| Formula | Space group | System | Method | Remark | Work function Φ [eV] |
|---|---|---|---|---|---|
| Ga2SnBi2 | I4/mmm | (101) surface, 3.7 Å film | PBEsol+D3 | - | 4.3 |
| orthorhombic Ti-Fe-Ni compound Ti4FeNi | Cmmm, orthorhombic | (100) surface plane, 8.4 Å slab | r2SCAN+rVV10 | - | 4.1 |
| trigonal silicon telluride | P-31m, trigonal | two-dimensional (2D) nanosheet, 2L | r2SCAN+rVV10 | - | 4.7 |
| orthorhombic MnFeGe (manganese iron germanide) | Pnma, orthorhombic | (001) surface plane, 11.2 Å slab | HSE06 | - | 4.2 |
| TaPd | P4/nmm | (110) surface, 9.3 Å film | r²SCAN | - | 4.6 |
| monoclinic Hf-In compound Hf5In2 | C2/m, monoclinic | (100) surface plane, 18.9 Å slab | HSE12s | - | 3.6 |
| orthorhombic Ta-Ni compound TaNi5 | Cmmm, orthorhombic | (100) surface plane, 9.0 Å slab | HSE06 | - | 4.5 |
| tetragonal SSiU | P4/nmm, tetragonal | (100) surface plane, 3.7 Å slab | r2SCAN+SOC | - | 4.7 |
| orthorhombic ZrNiGe (zirconium nickel germanide) | Pnma, orthorhombic | (100) surface plane, 6.5 Å slab | GAM | - | 4.2 |
| trigonal CN2Nb2Zr | P-3m1, trigonal | (10-10) surface plane, 5.5 Å slab | r2SCAN+SOC | - | 4.2 |
| Fe2CoNi | R3m | (11-20) surface, 4.9 Å film | r2SCAN+rVV10 | doubtful: the cells may differ in a second way, such as a distortion that only some of them made, so their differences needn't come from the stated change | 4.3 |
| monoclinic Co-Ag-Al compound Co2Ag3Al3 | Cm, monoclinic | (010) surface plane, 4.3 Å slab | HSE03 | doubtful | 4.1 |
| orthorhombic Ca-Ni-Ga compound CaNiGa2 | Cmcm, orthorhombic | (110) surface plane, 11.2 Å slab | vdW-DF | - | 4.2 |
| ZrTiSi (zirconium titanium silicide) | - | thin film exposing the (001) face, thickness: approx. 7 Å, indexing: ordered cell, substitution: Hf for outermost Zr | PBEsol | - | 3.4 |
| ScRhCuAl | F-43m | (110) surface, 6.5 Å film | HISS | - | 4.1 |
| orthorhombic AsCu3Te4 | Pmn2_1, orthorhombic | (010) surface plane, 14.3 Å slab | PBEsol | - | 5.1 |
| rhombohedral Ta-Mo compound TaMo6 | R-3, rhombohedral | (11-20) surface plane, 5.9 Å slab | PBEsol | - | 4.3 |
| Mn2AlSi | I4/mmm | (100) surface, 3.7 Å film | PBEsol+SOC | - | 4.5 |
| orthorhombic NbVSi (niobium vanadium silicide) | Pnma, orthorhombic | (001) surface plane, 15.7 Å slab | PBEsol | - | 4.3 |
| orthorhombic Ir2Si (iridium silicide) | Pnma, orthorhombic | (001) surface plane, 7.6 Å slab | N12 | - | 4.8 |
| orthorhombic Ba-Pd-Ag compound Ba6PdAg5 | Cmmm, orthorhombic | (010) surface plane, 16.7 Å slab | HSE06 | - | 2.3 |
| Rh5Sn | C2/m | (010) surface, 3.9 Å film | r²SCAN | - | 5.0 |
| orthorhombic Pt-Cu-Al compound Pt6Cu5Al | Cmmm, orthorhombic | (010) surface plane, 17.6 Å slab | PBEsol | - | 5.2 |
| monoclinic Fe-Ir-Rh compound Fe2IrRh6 | C2/m, monoclinic | (001) surface plane, 19.3 Å slab | LDA | - | 5.2 |
| Ta-Pt compound TaPt5 | - | thin film exposing the (110) face, ~14 Å slab cut parallel to {311} of the cubic parent structure, with Pd occupying the outermost Pt sites | HSE06 | - | 4.8 |
| tetragonal Mg-La-Ir compound Mg4LaIr2 | P4_2/mnm, tetragonal | (001) surface plane, 10.0 Å slab | v2-sregTM | - | 3.7 |
| tetragonal Mg4Ga2N (magnesium gallium nitride) | I4_1/amd, tetragonal | (110) surface plane, 4.5 Å slab | PBEsol | - | 3.8 |
| RhCu4Al5 | P4/m | (110) surface, 13.9 Å film | HSE06 | - | 4.2 |
| hexagonal Co-Ni compound CoNi | P-6m2, hexagonal | (11-20) surface plane, 4.9 Å slab | BEEF-vdW | - | 4.7 |
| arsenopyrite-type rhodium diantimonide | - | (001) surface plane, 9.0 Å slab | LDA | - | 4.8 |
| hexagonal Sc-Al compound ScAl2 | P6_3/mmc, hexagonal | (10-10) surface plane, 13.8 Å slab | r2SCAN+rVV10 | - | 3.7 |
| tetragonal TiMoN (titanium molybdenum nitride) | P4/nmm, tetragonal | (100) surface plane, 7.6 Å slab | LDA | - | 3.8 |